Calculated properties

According to HSE06, N on Si's site with added H near the interface of SiO2 on Si0.75Ge0.25(001) strained to Si (2.4 Å into the Si0.75Ge0.25 from interface 1) (remark: one site in one model; includes a wider rearrangement of the stack; not checked against measurements) has a binding energy (positive if bound) relative to a free H atom (charge +1 before and after) of 2.38 eV, a binding energy (positive if bound) relative to a free H atom (charge 0 before and after) of 2.45 eV, a binding energy (positive if bound) relative to a free H atom (charge -1 before and after) of 2.40 eV, a binding energy (positive if bound) relative to a free H atom (Fermi level at the VBM of Si0.75Ge0.25) of 2.45 eV, a binding energy (positive if bound) relative to a free H atom (Fermi level at mid-gap of Si0.75Ge0.25) of 2.45 eV and a binding energy (positive if bound) relative to a free H atom (Fermi level at the CBM of Si0.75Ge0.25) of 2.40 eV.